We ran r2SCAN+rVV10 on the reaction O-InCl2* + H2O → O-InCl(OH)* + HCl (co-reactant's ligand exchange; following O-H* + InCl3 → O-InCl2* + HCl; the grafted In is bonded to one O and one OH of the surface) on wurtzite-phase ZnO(0001) ALD starting surface with 5.6 bridging hydroxyls (OH) per nm² (lateral cell area of 1.08 nm²) (remark: the polar slab has an unscreened field) and found that its In–O distance for the bond formed in the reaction, in the product is 2.10 Å.
We ran r2SCAN+rVV10 on the reaction O-H* + InMe3 → O-InMe2* + CH4 (first ligand exchange) on α-cristobalite SiO$_{2}$(101) bearing 2.4 OSiMe3 groups and 2.4 OH groups per nm² (lateral cell size 1.63 nm²) and found that its final length of the In-O bond formed in the reaction is 2.09 Å.